[vdW-DF-C09] C9H8BrNS (space group P-1, triclinic) (remark: doubtful): me* = 3.28 m₀
[HLE17] O7Sn2Ta2 (space group C2/m, monoclinic) (remark: doubtful): me* = 1.17 m₀
[HSE06] AgBGeS4 (space group I-4, tetragonal): me* = 0.45 m₀
[r²SCAN] CdTe2Zn (space group R3m, rhombohedral): me* = 0.10 m₀
[PBEsol] GaO3Sc (space group R3m, rhombohedral): me* = 0.28 m₀
[PBEsol] Mg3O8P2 (space group Cmce, orthorhombic): me* = 0.43 m₀
[r2SCAN+D3(BJ)] CI4 (space group Fdd2): me* = 0.59 m₀
[HSE06+D3] C12H14N4O2 (space group P21/c, monoclinic), at 1.5 GPa: me* = 2.19 m₀